DFT results

Measurements on HfO2 (phase not stated) find a formation enthalpy of -271 kcal/mol (298 K). We ran DFT-PBEsol on tetragonal hafnium oxide (remark: doubtful: it includes the strain energy of another functional's geometry) and found that its formation energy per atom is -3.52 eV/atom.

When GeSiO₄ (110) (C222₁) (film thickness 5.1 Å) is calculated with MACE-MPA-0 (machine-learned potential), the γ_surf is 0.55 J/m2.

When LiMnNbO₄ (P4₃22) is calculated with PBE+U, the maximum site-projected spin moment is 4.631 Bohr magnetons.

When AlB₃N₂P₂ (Cm) is calculated with PBE+D3(BJ), the cell volume per atom is 12.1 Å3/atom.

When an ultrathin sheet of In₄Se₃S (Pmn2₁) (N = 2 layers) is calculated with RPBE+D3, the mh* (harmonic average over directions) is 2.673 m0.

When Al₂GaPAs₂ (100) (Imm2) (film thickness 9.9 Å) is calculated with DFT-PBE, the ionization energy is 5.27 eV.

We ran SevenNet-0+D3(BJ) (machine-learned potential) on an ultrathin sheet of In₂SeS (R3m) (1-layer slab) and found that its energy of cleavage is 0.30 J/m2.

We ran PET-OMAD-S+D3(BJ) (machine-learned potential) on an ultrathin sheet of W₅S₆Se₄ (Cm) (1-layer slab) and found that its formation energy per atom is -0.68 eV/atom.

We ran DFT-PBE on the point defect Taᵢ⁰ in TaC (tantalum carbide) (P6₃/mmc) (calculated in a cell of 32 atoms) and found that its maximum change in position of a host atom is 0.176 Å.

When the point defect Pb_In (site 3 of 3) in In₃GaO₆ (R3) (substituted fraction x = 1/12) is calculated with DFT (LDA) (remark: doubtful: it includes the strain energy of another functional's geometry), the substitution energy is 2.04 eV.

We ran WC on Cd₂HgS₂Se (11-20) (P3m1) (film thickness 8.6 Å) and found that its EA is 4.64 eV.

When an ultrathin sheet of GeTe (germanium telluride) is calculated with DFT (LDA), the ionization energy is 4.26 eV.

When the point defect Te_Hg⁰ in CdHgSeTe (Pmm2) (32 atoms per supercell, pure elements as reference) is calculated with DFT (LDA), the defect formation enthalpy ΔHf is 1.92 eV.

When hcp copper (0001) (film thickness 19.1 Å) is calculated with DFT-PBE, the average nearest-neighbor distance is 2.565 Å, the vertical distance between the film's topmost and bottommost nuclei is 16.91 Å and the minimum nearest-neighbour distance is 2.565 Å.

When the (10-10) surface of MnPdGe (P-62m) (10.1 Å film) is calculated with DFT-PBEsol, the density of states within about 0.2 eV of the Fermi energy is 0.459 states/eV per atom, the spin polarization P close to the Fermi level is -36.12 % and the maximum site-projected spin moment is 3.527 Bohr magnetons.

When InAlSe₃ (R32) is calculated with PET-MAD-S 1.6 (machine-learned potential), the elastic constant C44 is 22.54 GPa, the largest normal-mode wavenumber at the simulation cell's Brillouin-zone center is 295.4 cm-1, the Poisson's ratio (Voigt–Reuss–Hill average) is 0.334, the polycrystalline longitudinal sound velocity is 4.500 km/s, the transverse sound velocity vt of the polycrystalline aggregate is 2.248 km/s and the Debye characteristic temperature from elastic data is 263.6 K.

We ran DFT-HSE06 on TiGaCl₆ (R3) and found that its calculated bandgap energy is 2.10 eV.

When LaIn₃ (111) (Pm-3m) (film thickness 8.2 Å) is calculated with DFT-PBEsol, the density of states within about 0.2 eV of the Fermi energy is 0.888 states/eV per atom.

We ran RPBE on the point defect Ga_Hf in Ba₃ZrHf₂O₉ (P4/mmm) (substituted fraction x = 1/4) (remark: doubtful: the moment doesn't fit the electron count, so bands are partly filled on this k-mesh) and found that its total spin magnetic moment of the cell is 0.687 Bohr magnetons and its maximum site-projected spin moment is 0.063 Bohr magnetons.

We ran PET-OMat-S (machine-learned potential) on an ultrathin sheet of W₃Te₂S₄ and found that its formation energy per atom is -0.58 eV/atom.

We ran SevenNet-l3i5 (machine-learned potential) on chalcopyrite InGaP₂ and found that its cell volume per atom is 23.5 Å3/atom.

We ran DFT (LDA) on the point defect Te_Se (site 5 of 5) in Cd₄Hg₂SSe₅ (P3m1) (substituted fraction x = 1/15) and found that its calculated energy of the lowest unoccupied state relative to the highest occupied state is 0.000 eV.

We ran DFT-PBE on Al₄PAs₂Sb (R3m) (remark: doubtful) and found that its electron effective mass m* is 0.34 m0.

We ran SevenNet-l3i5 (machine-learned potential) on the point defect Al_In⁰ (site 2 of 2) in In₂GaAlP₄ (R3m) (32 atoms per supercell, pure elements as reference) and found that its defect formation enthalpy ΔHf is -0.98 eV.